formula	symmetry	case	theory	remark	result
tetragonal W<sub>5</sub>Mo<sub>3</sub>	#123	neutral Mo vacancy (site 2 of 2), 32-atom supercell	DFT-r2SCAN	-	near-Fermi-level density of states (DOS, window half-width ≈ 0.4 eV) 0.543 states/eV per atom
AgCd2GaO4	Aem2	-	DFT-r2SCAN	-	unit-cell edge length a 6.896 Å; b-axis length 6.855 Å; unit cell dimension c 10.17 Å; ρ<sub>calc</sub> 6.443 g/cc; mean nearest-neighbour (NN) spacing 1.994 Å; mean separation ⟨d⟩ between silver and its 4 closest neighbors 2.337 Å
tetragonal SrTiO3	I4/mcm	W substituting for Ti, 1 in 8	DFT-HSE06	-	theoretical highest occupied to lowest unoccupied eigenvalue gap 0.000 eV
hexagonal LiBaP	#187	(11-20) surface, film thickness 13.1 Å	DFT-HSE06	-	E<sub>vac</sub> − E<sub>CBM</sub> 1.80 eV
Ga2Al2Sb3P	Pm	-	DFT (LDA)	-	formation energy from the elements -0.19 eV/atom
Ti	P6/mmm	-	DFT-PBEsol	-	near-Fermi-level density of states (DOS, window half-width ≈ 0.4 eV) 1.155 states/eV per atom
hexagonal Ca<sub>2</sub>Mg<sub>6</sub>Y	#191	-	DFT-HSE06	-	near-Fermi-level density of states (DOS, window half-width ≈ 0.4 eV) 0.658 states/eV per atom
orthorhombic Ca<sub>2</sub>RhPt<sub>3</sub>Si<sub>4</sub>	#21	substitutional Sc on the Ca site, substitution level 1/6	DFT-r2SCAN	-	near-Fermi-level density of states (DOS, window half-width ≈ 0.4 eV) 0.363 states/eV per atom
tetragonal CdIn<sub>2</sub>O<sub>4</sub>	#141	substitutional Nb on the Cd site, substitution level 1/4	DFT-PBEsol	-	substitutional energy -0.73 eV
orthorhombic HgZnS<sub>2</sub>	#26	substitutional Cd on the Hg site, 12.5% Cd doping	r²SCAN+rVV10+SOC	-	theoretical max. energy gap near E<sub>F</sub> 1.087 eV; theoretical highest occupied to lowest unoccupied eigenvalue gap 1.087 eV
trigonal BaGa<sub>2</sub>Ge<sub>2</sub>	#164	-	DFT (LDA)	-	formation energy from the elements -0.41 eV/atom
Mg2PtPd3	Cmmm	(010) surface, 18.2 Å film	DFT-HSE06	doubtful: it includes the strain energy of another functional's geometry	specific surface energy 1.34 J/m2